crystal & symmetry & theory & result & observed \\
\hline
tetragonal GeO$_2$ & I4$_1$/amd & r2SCAN meta-GGA & calculated band gap E$_g$ 3.29 eV & GeO2 (rutile, P42/mnm): band gap = 4.68 eV \\
AgAu11Be6O24 & P-1, #2 & r²SCAN+rVV10 & modulus of rigidity 54 GPa; modulus of elasticity in tension 144 GPa & - \\